Li2HfZn3 [P4/mmm] | r2SCAN+SOC | density of states within about 0.2 eV of the Fermi level: 0.476 states/eV per atom
Ba2PdCu [Amm2] | AM05 | density of states within about 0.2 eV of the Fermi level: 0.682 states/eV per atom | mean Fermi velocity: 4.010 10⁵ m/s
PbGe4C [P3m1], constrained to the SnGe4C lattice | SCAN | density of states within about 0.2 eV of the Fermi level: 0.198 states/eV per atom
BaNi2Si2 [C2/m] | PBEsol | density of states within about 0.2 eV of the Fermi level: 0.376 states/eV per atom | shear modulus (Hill average): 42.33 GPa | Young's modulus (Hill average): 105.4 GPa | Drude plasma energy (mean over directions): 3.485 eV | resistivity times mean free path, ρλ (mean over directions): 20.35 10⁻¹⁶ Ω m² | Poisson's ratio (Hill average): 0.245
CaHfTiPt2 [I-4m2] | PBEsol | density of states within about 0.2 eV of the Fermi level: 0.591 states/eV per atom | shear modulus (Hill average): 39.37 GPa | Young's modulus (Hill average): 106.6 GPa | elastic constant C11: 181.8 GPa | elastic constant C12: 86.15 GPa | elastic constant C13: 98.14 GPa
MoRh3Al2 [P4/mmm] | r2SCAN | density of states within about 0.2 eV of the Fermi level: 0.348 states/eV per atom
AlBr2I [P6_3/mmc] | r2SCAN | density of states within about 0.2 eV of the Fermi level: 0.753 states/eV per atom
AgCu2AlS4 [I-42m] | BEEF-vdW | density of states within about 0.2 eV of the Fermi level: 0.833 states/eV per atom
Ni3Sn-type Ti3In | r2SCAN | density of states within about 0.2 eV of the Fermi level: 0.865 states/eV per atom | energy relative to the Pm-3m structure: -15.79 meV/atom
TiZn2Sb [I-4m2], constrained to the ZrZn2Sb lattice | LDA | density of states within about 0.2 eV of the Fermi level: 0.548 states/eV per atom | mean Fermi velocity: 3.635 10⁵ m/s
Hf2TiTe6 [P-3m1] | rVV10 | density of states within about 0.2 eV of the Fermi level: 0.406 states/eV per atom | shear modulus (Hill average): 19.50 GPa | Young's modulus (Hill average): 48.25 GPa | elastic constant C11: 72.00 GPa | elastic constant C12: 16.12 GPa | elastic constant C13: 15.58 GPa
Al5N2P2Sb [R3m], ε_[11-20] = +0.75%, uniaxial | PBEsol (remark: doubtful) | density of states within about 0.2 eV of the Fermi level: 0.186 states/eV per atom
Zr2O [P-3m1] | WC | density of states within about 0.2 eV of the Fermi level: 0.327 states/eV per atom | mean Fermi velocity: 4.956 10⁵ m/s
PtZn3 [Pmm2] | r2SCAN | density of states within about 0.2 eV of the Fermi level: 0.297 states/eV per atom | mean Fermi velocity: 9.197 10⁵ m/s | Drude plasma energy (mean over directions): 7.369 eV | resistivity times mean free path, ρλ (mean over directions): 9.622 10⁻¹⁶ Ω m²
SrRu2GeAs [I4mm] | r2SCAN+SOC | density of states within about 0.2 eV of the Fermi level: 0.482 states/eV per atom
TaNb3AsP3 [Pmm2] | rev-vdW-DF2 | density of states within about 0.2 eV of the Fermi level: 0.134 states/eV per atom